DFT-PBEsol run on SrAlGe (P-6m2) finished: lowest Γ-point phonon frequency excluding acoustic modes (imaginary reported as negative) = 54.81 1/cm
HSE06@PBE run on Cd2Zn6SeS5Te2 (Cmm2) finished: computed bandgap = 1.67 eV